{"formula": "Ga1 S1", "sg": "No. 166", "case": "2D sheet, 1 layer", "observed": "Ga1 S1 (P63/mmc): ionisation energy 6.5 eV", "xc": "PBE+D3(BJ)", "IP [eV]": 6.22}
{"formula": "Ag1 P2(001)", "sg": "No. 14", "case": "14.5 Å film", "xc": "HSE06@PBE", "IP [eV]": 5.53}
{"formula": "Al1 As1 Ga1 Sb1(112̄0)", "sg": "No. 156", "case": "8.4 Å film", "xc": "rSCAN", "IP [eV]": 5.33}
{"formula": "Ga1 In2 P3(112̄0)", "sg": "No. 156", "case": "4.1 Å film", "xc": "PBE+D3", "IP [eV]": 5.38}
{"formula": "3C-SiC", "sg": "F-43m", "case": "(110) surface, 12.4 Å film, hydrogen-capped", "xc": "r²SCAN", "IP [eV]": 5.26}
{"formula": "As1 Cs1 F6(112̄0)", "sg": "No. 148", "case": "7.4 Å film", "xc": "GGA-PBEsol", "IP [eV]": 9.18}
{"formula": "Mg1 O2 Zn1(110)", "sg": "No. 123", "case": "8.5 Å film", "xc": "HSE06@PBE", "IP [eV]": 5.87}
{"formula": "Mo1 S1 Te1", "sg": "No. 164", "case": "2D sheet, 2 layers", "xc": "PBE+D3(BJ)", "IP [eV]": 5.85}